## In_4 cluster on α-cristobalite SiO2(101) with 4.9 single silanols per nm², lowest form found, unreacted with the surface
r²SCAN+rVV10 results
remark: this method missed its lab check; may include a change of the surface itself; a larger cell may hold a lower, longer shape; the flat form isn't level
detachment energy of one atom to an isolated adatom: 1.57 eV